Relaxed structures from a DFT study of As on O's site at the threading edge (a-type) dislocation in ZnO (P63mc)

They can include metastable forms and reference structures, such as a clean host or a free molecule. Learned potentials proposed many of the starting structures, and made any amorphous part.

The defect in the dipole's cell (AsO339Zn340, net moment 1 μB), relaxed in r2SCAN:
680
Lattice="27.3351 0 0 1.646 28.0585 -0.0001 0 0 10.4225" pbc="T T T"
Zn 6.257 9.175 0
Zn 21.516 19.914 0.04
Zn 20.82 22.813 0.092
Zn 25.043 22.887 0.115
Zn 24.234 19.961 0.157
O 12.003 8.891 1.95
O 6.232 9.222 1.941
O 9.169 9.268 1.933
O 4.604 11.951 1.945
O 10.784 12.002 1.942
O 7.684 12.113 1.948
O 21.341 14.115 1.946
O 18.323 14.319 1.948
O 22.864 16.885 1.896
O 19.886 17.11 1.931
O 25.813 17.265 1.95
O 18.582 20.219 1.928
O 27.144 20.291 1.936
O 19.608 0.161 1.985
O 22.976 0.171 1.984
O 16.207 0.293 1.983
O 26.422 0.319 1.98
O 2.538 0.503 1.982
O 12.774 0.503 1.982
O 5.97 0.67 1.987
O 9.359 0.671 1.987
O 17.938 2.93 1.977
O 21.296 2.882 1.978
O 24.669 2.92 1.977
O 0.763 3.059 1.978
O 14.541 3.076 1.978
O 4.218 3.265 1.984
O 11.104 3.297 1.985
O 7.668 3.473 1.999
O 19.647 5.643 1.971
O 22.969 5.628 1.972
O 16.318 5.733 1.97
O 26.314 5.693 1.972
O 2.375 5.853 1.972
O 12.943 5.905 1.971
O 5.833 6.149 1.986
O 9.486 6.208 1.987
O 21.326 8.438 1.963
O 18.155 8.512 1.962
O 24.51 8.464 1.963
O 27.661 8.598 1.961
O 15.034 8.675 1.959
O 3.383 8.831 1.954
O 19.79 11.318 1.955
O 22.89 11.279 1.957
O 25.974 11.392 1.957
O 16.739 11.5 1.956
O 1.653 11.641 1.955
O 13.731 11.719 1.952
O 24.407 14.171 1.95
O 27.396 14.457 1.954
O 15.326 14.557 1.952
O 3.049 14.723 1.951
O 12.334 14.784 1.951
O 6.119 14.899 1.955
O 9.251 14.917 1.954
O 16.911 17.393 1.952
O 1.482 17.516 1.959
O 13.896 17.588 1.954
O 4.551 17.686 1.958
O 10.815 17.718 1.958
O 7.681 17.754 1.96
O 21.464 19.913 1.97
O 15.55 20.384 1.953
O 2.908 20.451 1.961
O 6.074 20.539 1.963
O 12.435 20.498 1.959
O 9.264 20.554 1.963
O 24.966 22.885 2.042
O 17.595 23.011 1.967
O 28.32 23.081 1.971
O 4.323 23.23 1.97
O 14.256 23.185 1.97
O 7.64 23.295 1.972
O 10.947 23.279 1.971
O 22.935 25.457 1.98
O 19.508 25.565 1.984
O 26.41 25.644 1.984
O 2.518 25.822 1.982
O 16.072 25.784 1.981
O 5.932 25.973 1.98
O 9.305 26.017 1.98
O 12.673 25.955 1.979
O 24.13 20.081 2.089
O 21.012 22.749 2.072
Zn 19.606 2.046 2.596
Zn 22.988 2.055 2.597
Zn 16.206 2.178 2.597
Zn 26.415 2.199 2.597
Zn 2.535 2.385 2.599
Zn 12.774 2.388 2.598
Zn 5.986 2.561 2.601
Zn 9.35 2.563 2.601
Zn 17.963 4.805 2.596
Zn 21.303 4.755 2.598
Zn 24.653 4.795 2.597
Zn 0.709 4.931 2.597
Zn 14.594 4.95 2.594
Zn 4.156 5.136 2.6
Zn 11.162 5.171 2.6
Zn 7.667 5.376 2.603
Zn 19.719 7.507 2.601
Zn 22.925 7.493 2.601
Zn 16.544 7.589 2.599
Zn 26.125 7.552 2.601
Zn 1.935 7.678 2.599
Zn 13.438 7.723 2.595
Zn 4.965 7.869 2.598
Zn 10.433 7.911 2.595
Zn 21.328 10.293 2.601
Zn 24.468 10.319 2.602
Zn 18.206 10.366 2.599
Zn 27.567 10.45 2.599
Zn 15.155 10.529 2.595
Zn 3.247 10.68 2.591
Zn 12.149 10.739 2.587
Zn 6.19 11.052 2.606
Zn 9.206 11.093 2.603
Zn 22.891 13.124 2.597
Zn 19.767 13.162 2.595
Zn 25.997 13.237 2.597
Zn 16.74 13.353 2.591
Zn 1.655 13.495 2.591
Zn 13.744 13.574 2.588
Zn 4.641 13.791 2.599
Zn 10.751 13.84 2.598
Zn 7.691 13.947 2.606
Zn 21.309 15.944 2.592
Zn 24.454 16.004 2.595
Zn 18.302 16.164 2.588
Zn 27.41 16.31 2.594
Zn 15.329 16.412 2.59
Zn 3.075 16.572 2.597
Zn 12.313 16.631 2.596
Zn 6.137 16.744 2.603
Zn 9.238 16.763 2.603
Zn 22.853 18.664 2.567
Zn 19.91 18.942 2.578
Zn 25.747 19.113 2.609
Zn 17.008 19.251 2.587
Zn 1.405 19.373 2.594
Zn 13.958 19.443 2.592
Zn 4.515 19.54 2.598
Zn 7.673 19.609 2.599
Zn 10.835 19.573 2.597
Zn 22.611 21.482 2.59
Zn 19.208 21.982 2.577
Zn 26.665 22.104 2.556
Zn 15.884 22.224 2.579
Zn 2.684 22.305 2.583
Zn 5.995 22.4 2.593
Zn 9.29 22.415 2.594
Zn 12.58 22.355 2.589
Zn 21.203 24.659 2.583
Zn 24.707 24.721 2.57
Zn 17.737 24.876 2.593
Zn 28.168 24.945 2.589
Zn 4.259 25.1 2.594
Zn 10.974 25.148 2.597
Zn 14.331 25.054 2.593
Zn 7.628 25.164 2.597
Zn 22.94 27.351 2.595
Zn 19.522 27.454 2.599
Zn 26.379 27.518 2.593
Zn 2.5 27.701 2.596
Zn 16.087 27.666 2.597
Zn 12.675 27.836 2.598
Zn 5.937 27.853 2.598
Zn 9.311 27.895 2.601
Zn 7.716 8.381 2.778
O 10.454 7.907 4.549
O 9.188 11.043 4.548
O 21.312 15.933 4.545
O 22.857 18.659 4.501
O 19.919 18.935 4.53
O 19.606 2.063 4.586
O 22.989 2.076 4.585
O 16.207 2.195 4.585
O 26.415 2.224 4.584
O 2.533 2.407 4.588
O 12.774 2.403 4.588
O 5.98 2.563 4.594
O 9.353 2.563 4.594
O 17.965 4.818 4.578
O 21.304 4.769 4.578
O 24.652 4.812 4.578
O 0.707 4.951 4.579
O 14.596 4.964 4.578
O 4.157 5.153 4.587
O 11.156 5.186 4.587
O 7.66 5.334 4.604
O 19.721 7.511 4.568
O 22.925 7.499 4.569
O 16.549 7.59 4.564
O 26.123 7.558 4.566
O 1.934 7.683 4.56
O 13.447 7.721 4.558
O 4.96 7.869 4.554
O 7.731 8.061 4.612
O 21.328 10.291 4.565
O 24.472 10.317 4.565
O 18.202 10.361 4.562
O 27.573 10.444 4.562
O 15.151 10.52 4.561
O 3.256 10.678 4.556
O 12.144 10.738 4.553
O 6.215 10.996 4.554
O 22.895 13.117 4.558
O 19.761 13.154 4.556
O 26.008 13.229 4.559
O 16.731 13.342 4.558
O 1.669 13.486 4.559
O 13.733 13.564 4.558
O 4.66 13.767 4.557
O 10.735 13.819 4.556
O 7.692 13.921 4.558
O 24.461 15.993 4.551
O 18.302 16.156 4.552
O 27.415 16.302 4.561
O 15.324 16.401 4.559
O 3.085 16.557 4.562
O 12.303 16.618 4.561
O 6.141 16.73 4.564
O 9.234 16.749 4.564
O 25.747 19.106 4.564
O 17.014 19.238 4.558
O 1.407 19.36 4.566
O 13.958 19.432 4.564
O 4.516 19.531 4.568
O 7.672 19.603 4.569
O 10.833 19.565 4.568
O 22.603 21.527 4.619
O 19.209 21.99 4.571
O 26.723 22.097 4.563
O 15.884 22.223 4.574
O 2.695 22.305 4.575
O 5.996 22.403 4.577
O 9.289 22.418 4.577
O 12.58 22.356 4.576
O 21.201 24.67 4.582
O 24.711 24.778 4.579
O 17.744 24.889 4.588
O 28.167 24.966 4.589
O 4.256 25.114 4.584
O 14.335 25.064 4.583
O 7.627 25.176 4.584
O 10.975 25.158 4.583
O 22.94 27.368 4.596
O 19.523 27.469 4.593
O 26.379 27.551 4.588
O 2.499 27.725 4.587
O 16.088 27.682 4.588
O 12.677 27.846 4.588
O 5.934 27.868 4.588
O 9.31 27.906 4.59
Zn 9.432 6.256 5.148
Zn 24.121 20.014 5.111
Zn 21.007 22.767 5.097
Zn 19.609 0.18 5.204
Zn 22.972 0.195 5.204
Zn 16.207 0.312 5.202
Zn 26.423 0.349 5.206
Zn 2.539 0.527 5.204
Zn 12.774 0.521 5.202
Zn 5.97 0.679 5.205
Zn 9.361 0.679 5.204
Zn 17.937 2.946 5.2
Zn 21.295 2.898 5.202
Zn 24.668 2.939 5.2
Zn 0.765 3.083 5.199
Zn 14.539 3.094 5.196
Zn 4.222 3.286 5.197
Zn 11.1 3.318 5.195
Zn 7.668 3.454 5.2
Zn 19.645 5.649 5.196
Zn 22.969 5.636 5.197
Zn 16.311 5.738 5.188
Zn 26.318 5.701 5.191
Zn 2.391 5.862 5.177
Zn 12.922 5.911 5.171
Zn 5.872 6.177 5.156
Zn 21.326 8.434 5.202
Zn 18.156 8.506 5.2
Zn 24.509 8.46 5.202
Zn 27.66 8.589 5.199
Zn 15.04 8.663 5.196
Zn 3.377 8.826 5.196
Zn 12.021 8.886 5.192
Zn 6.257 9.176 5.212
Zn 9.168 9.229 5.204
Zn 19.786 11.309 5.205
Zn 22.892 11.271 5.208
Zn 25.98 11.382 5.205
Zn 16.735 11.49 5.199
Zn 1.658 11.632 5.197
Zn 13.731 11.71 5.195
Zn 4.62 11.928 5.198
Zn 10.774 11.982 5.196
Zn 7.686 12.096 5.207
Zn 21.338 14.102 5.204
Zn 24.415 14.157 5.205
Zn 18.314 14.31 5.197
Zn 27.408 14.447 5.197
Zn 15.317 14.546 5.195
Zn 3.064 14.709 5.2
Zn 12.323 14.77 5.199
Zn 6.125 14.889 5.206
Zn 9.248 14.908 5.206
Zn 22.867 16.888 5.222
Zn 19.888 17.105 5.2
Zn 25.817 17.253 5.206
Zn 16.908 17.383 5.192
Zn 1.491 17.506 5.201
Zn 13.89 17.578 5.202
Zn 4.556 17.68 5.208
Zn 10.811 17.713 5.207
Zn 7.681 17.751 5.209
Zn 21.47 19.88 5.153
Zn 18.593 20.203 5.215
Zn 27.149 20.281 5.241
Zn 15.554 20.379 5.203
Zn 2.909 20.45 5.208
Zn 6.073 20.541 5.209
Zn 12.437 20.497 5.207
Zn 9.264 20.556 5.209
Zn 17.604 23.018 5.203
Zn 25.164 23.023 5.224
Zn 28.341 23.101 5.212
Zn 4.324 23.244 5.208
Zn 14.263 23.192 5.202
Zn 7.64 23.305 5.206
Zn 10.95 23.288 5.205
Zn 22.929 25.47 5.222
Zn 19.518 25.579 5.212
Zn 26.413 25.691 5.217
Zn 2.516 25.847 5.204
Zn 16.077 25.8 5.203
Zn 5.93 25.989 5.205
Zn 9.306 26.029 5.206
Zn 12.676 25.967 5.204
O 24.157 20.104 7.041
O 9.169 9.268 7.144
O 21.492 19.989 7.086
O 21.019 22.785 7.069
O 24.879 22.853 7.09
O 19.612 0.161 7.195
O 22.974 0.165 7.195
O 16.208 0.293 7.193
O 26.412 0.306 7.194
O 2.535 0.499 7.193
O 12.775 0.502 7.193
O 5.969 0.668 7.198
O 9.359 0.67 7.198
O 17.94 2.93 7.189
O 21.298 2.881 7.189
O 24.668 2.917 7.189
O 0.759 3.054 7.19
O 14.541 3.076 7.189
O 4.217 3.263 7.195
O 11.104 3.296 7.196
O 7.667 3.472 7.21
O 19.648 5.644 7.183
O 22.969 5.629 7.183
O 16.319 5.734 7.182
O 26.313 5.693 7.183
O 2.373 5.852 7.184
O 12.943 5.906 7.183
O 5.832 6.148 7.197
O 9.486 6.207 7.198
O 21.327 8.441 7.175
O 18.156 8.515 7.174
O 24.509 8.467 7.175
O 27.659 8.6 7.173
O 15.035 8.676 7.171
O 3.382 8.831 7.165
O 12.004 8.892 7.161
O 6.232 9.222 7.152
O 19.793 11.327 7.168
O 22.89 11.287 7.17
O 25.971 11.399 7.169
O 16.741 11.505 7.168
O 1.652 11.643 7.165
O 13.732 11.72 7.164
O 4.603 11.951 7.157
O 10.784 12.002 7.153
O 7.684 12.114 7.16
O 21.346 14.134 7.158
O 24.402 14.188 7.16
O 18.329 14.331 7.162
O 27.393 14.464 7.164
O 15.328 14.559 7.164
O 3.048 14.725 7.164
O 12.335 14.784 7.162
O 6.118 14.899 7.166
O 9.251 14.917 7.165
O 22.867 16.959 7.164
O 19.894 17.145 7.157
O 25.813 17.285 7.17
O 16.914 17.397 7.16
O 1.482 17.52 7.165
O 13.898 17.589 7.166
O 4.55 17.688 7.17
O 10.816 17.719 7.169
O 7.681 17.754 7.171
O 18.605 20.229 7.171
O 27.132 20.305 7.192
O 15.56 20.381 7.165
O 2.9 20.453 7.17
O 6.071 20.539 7.174
O 12.439 20.497 7.172
O 9.264 20.553 7.175
O 17.615 23.007 7.183
O 28.278 23.072 7.184
O 4.307 23.226 7.185
O 14.264 23.181 7.181
O 7.635 23.293 7.183
O 10.947 23.277 7.182
O 22.93 25.44 7.22
O 19.516 25.563 7.204
O 26.381 25.61 7.2
O 2.509 25.815 7.189
O 16.073 25.783 7.189
O 5.927 25.969 7.191
O 9.304 26.015 7.191
O 12.674 25.953 7.19
Zn 22.784 21.654 7.287
Zn 19.292 22.013 7.734
Zn 19.608 2.044 7.809
Zn 22.988 2.049 7.809
Zn 16.207 2.177 7.807
Zn 26.411 2.189 7.809
Zn 2.533 2.382 7.81
Zn 12.775 2.387 7.808
Zn 5.985 2.56 7.812
Zn 9.35 2.563 7.811
Zn 17.963 4.805 7.808
Zn 21.304 4.754 7.809
Zn 24.653 4.792 7.809
Zn 0.707 4.928 7.808
Zn 14.595 4.951 7.805
Zn 4.154 5.134 7.811
Zn 11.162 5.17 7.811
Zn 7.667 5.375 7.814
Zn 19.72 7.509 7.812
Zn 22.925 7.494 7.812
Zn 16.545 7.59 7.81
Zn 26.124 7.552 7.812
Zn 1.934 7.678 7.81
Zn 13.439 7.724 7.806
Zn 4.964 7.869 7.809
Zn 10.433 7.911 7.806
Zn 21.329 10.296 7.812
Zn 24.467 10.322 7.813
Zn 18.209 10.37 7.811
Zn 15.158 10.532 7.806
Zn 27.564 10.453 7.81
Zn 3.245 10.681 7.801
Zn 12.15 10.74 7.798
Zn 6.189 11.053 7.817
Zn 9.206 11.093 7.813
Zn 22.891 13.133 7.809
Zn 19.774 13.173 7.806
Zn 25.991 13.247 7.806
Zn 16.746 13.359 7.803
Zn 1.651 13.498 7.801
Zn 13.747 13.575 7.799
Zn 4.64 13.792 7.81
Zn 10.751 13.84 7.809
Zn 7.691 13.948 7.817
Zn 21.316 15.967 7.796
Zn 24.452 16.022 7.8
Zn 18.313 16.182 7.798
Zn 27.407 16.32 7.801
Zn 15.334 16.415 7.8
Zn 3.073 16.574 7.809
Zn 12.314 16.632 7.807
Zn 6.135 16.746 7.814
Zn 9.238 16.764 7.814
Zn 22.874 18.788 7.767
Zn 19.989 18.993 7.788
Zn 25.683 19.148 7.8
Zn 17.027 19.252 7.798
Zn 1.399 19.372 7.808
Zn 13.965 19.444 7.803
Zn 4.508 19.544 7.808
Zn 7.671 19.61 7.81
Zn 10.836 19.573 7.808
Zn 26.592 22.119 7.778
Zn 15.901 22.222 7.782
Zn 2.658 22.304 7.794
Zn 5.986 22.401 7.803
Zn 9.288 22.416 7.804
Zn 12.584 22.355 7.798
Zn 21.194 24.601 7.804
Zn 24.686 24.66 7.821
Zn 17.741 24.874 7.797
Zn 28.161 24.94 7.802
Zn 4.253 25.098 7.805
Zn 10.974 25.147 7.807
Zn 14.334 25.051 7.802
Zn 7.626 25.163 7.808
Zn 22.938 27.342 7.809
Zn 19.526 27.451 7.803
Zn 26.369 27.495 7.809
Zn 2.496 27.694 7.808
Zn 16.089 27.664 7.805
Zn 12.675 27.834 7.808
Zn 5.935 27.851 7.809
Zn 9.31 27.894 7.812
Zn 7.715 8.382 7.99
O 21.313 15.948 9.749
O 22.911 18.729 9.726
As 22.942 21.882 9.696
O 19.609 2.061 9.798
O 22.989 2.068 9.798
O 16.205 2.204 9.795
O 26.413 2.22 9.795
O 2.533 2.408 9.798
O 12.772 2.408 9.798
O 5.98 2.564 9.805
O 9.352 2.564 9.805
O 17.966 4.819 9.789
O 21.305 4.768 9.789
O 24.652 4.809 9.789
O 0.706 4.95 9.789
O 14.596 4.967 9.789
O 4.156 5.153 9.797
O 11.156 5.188 9.798
O 7.66 5.335 9.815
O 19.722 7.512 9.779
O 22.924 7.5 9.78
O 16.551 7.591 9.775
O 26.122 7.558 9.777
O 1.933 7.682 9.771
O 13.447 7.723 9.769
O 4.961 7.869 9.765
O 10.454 7.909 9.76
O 7.732 8.061 9.823
O 21.328 10.294 9.776
O 24.47 10.318 9.776
O 18.205 10.364 9.773
O 27.573 10.444 9.773
O 15.153 10.522 9.772
O 3.257 10.676 9.767
O 12.145 10.739 9.764
O 6.216 10.996 9.765
O 9.188 11.043 9.759
O 22.894 13.124 9.77
O 19.767 13.162 9.766
O 26.005 13.23 9.769
O 16.736 13.346 9.769
O 1.673 13.481 9.769
O 13.735 13.565 9.769
O 4.662 13.766 9.769
O 10.736 13.818 9.767
O 7.693 13.921 9.769
O 24.469 15.995 9.755
O 18.309 16.167 9.761
O 27.435 16.29 9.768
O 15.327 16.402 9.77
O 3.091 16.556 9.774
O 12.304 16.617 9.772
O 6.144 16.73 9.775
O 9.235 16.749 9.775
O 19.986 18.974 9.752
O 25.759 19.089 9.773
O 17.026 19.236 9.769
O 1.424 19.356 9.777
O 13.961 19.43 9.775
O 4.52 19.533 9.779
O 7.674 19.603 9.78
O 10.834 19.564 9.779
O 19.158 22.034 9.768
O 26.72 22.134 9.779
O 15.858 22.22 9.779
O 2.696 22.307 9.784
O 5.996 22.403 9.786
O 9.287 22.418 9.787
O 12.571 22.354 9.785
O 21.143 24.664 9.827
O 24.738 24.734 9.821
O 17.718 24.905 9.795
O 28.182 24.976 9.795
O 4.259 25.117 9.794
O 14.326 25.066 9.793
O 7.627 25.176 9.794
O 10.972 25.158 9.794
O 22.938 27.352 9.808
O 19.516 27.492 9.799
O 26.379 27.538 9.799
O 2.501 27.728 9.797
O 16.083 27.691 9.797
O 12.674 27.849 9.799
O 5.934 27.869 9.799
O 9.31 27.907 9.8
Zn 19.612 0.177 10.415
Zn 22.973 0.182 10.414
Zn 16.199 0.325 10.414
Zn 26.419 0.341 10.413
Zn 2.54 0.529 10.415
Zn 12.769 0.527 10.414
Zn 5.97 0.68 10.416
Zn 9.359 0.681 10.415
Zn 17.939 2.946 10.41
Zn 21.297 2.897 10.413
Zn 24.667 2.936 10.41
Zn 0.762 3.08 10.409
Zn 14.536 3.098 10.407
Zn 4.222 3.287 10.408
Zn 11.098 3.321 10.406
Zn 7.668 3.455 10.411
Zn 22.969 5.636 10.408
Zn 16.312 5.739 10.398
Zn 19.646 5.65 10.407
Zn 26.317 5.7 10.401
Zn 2.389 5.861 10.388
Zn 12.922 5.913 10.382
Zn 5.872 6.177 10.367
Zn 9.431 6.258 10.359
Zn 21.326 8.437 10.413
Zn 18.157 8.508 10.41
Zn 24.509 8.461 10.413
Zn 27.659 8.588 10.41
Zn 15.041 8.665 10.406
Zn 3.377 8.824 10.407
Zn 12.021 8.887 10.404
Zn 9.168 9.229 10.416
Zn 19.788 11.316 10.414
Zn 22.891 11.276 10.418
Zn 25.98 11.383 10.415
Zn 16.737 11.493 10.409
Zn 1.66 11.628 10.409
Zn 13.732 11.71 10.406
Zn 4.62 11.928 10.409
Zn 10.775 11.982 10.407
Zn 7.686 12.096 10.418
Zn 21.34 14.117 10.415
Zn 24.415 14.163 10.418
Zn 18.319 14.319 10.405
Zn 27.413 14.439 10.409
Zn 15.319 14.546 10.406
Zn 3.065 14.708 10.41
Zn 12.324 14.769 10.41
Zn 6.125 14.889 10.417
Zn 9.249 14.907 10.416
Zn 22.873 16.911 10.376
Zn 19.892 17.128 10.396
Zn 25.841 17.235 10.407
Zn 16.909 17.383 10.408
Zn 1.498 17.505 10.417
Zn 13.891 17.576 10.412
Zn 4.559 17.682 10.418
Zn 10.813 17.712 10.418
Zn 7.683 17.751 10.42
Zn 18.606 20.218 10.389
Zn 27.167 20.307 10.397
Zn 15.56 20.373 10.412
Zn 2.916 20.456 10.421
Zn 6.076 20.543 10.419
Zn 12.439 20.495 10.416
Zn 9.266 20.556 10.419
Zn 17.551 23.036 10.405
Zn 28.334 23.11 10.415
Zn 4.323 23.246 10.415
Zn 14.248 23.194 10.413
Zn 7.639 23.306 10.417
Zn 10.945 23.288 10.416
Zn 22.932 25.441 10.404
Zn 19.477 25.616 10.415
Zn 26.412 25.662 10.42
Zn 16.058 25.813 10.417
Zn 2.522 25.851 10.42
Zn 5.931 25.99 10.417
Zn 9.304 26.03 10.417
Zn 12.67 25.97 10.415
